Computed values

| Formula | Case | Method | Mean length of the bonds involved in the stretch [angstrom] | Axial component of the bond's Cartesian interatomic force constant [eV/Å²] | Relative contribution of the named vibration to the band [%] |
|---|---|---|---|---|---|
| alpha-cristobalite SiO₂ (101) surface carrying 4.9 × 10¹⁴ single silanols/cm² | band of the Si-O stretch of OH bonded to Si (mixed with the bend of OH bonded to Si; motion of the slab's own bonds; one mode per cell) at the reacting site before the step Hf-O-H* + Ti(OMe)4 → Hf-O-Ti(OMe)3* + MeOH (earlier: HfCl4 binds at O-H and loses Cl as HCl, then H2O replaces the grafted group's Cl with OH, releasing HCl (three times)), 1.6 nm² surface cell | r²SCAN+rVV10 | 1.614 | 28.0 | 48 |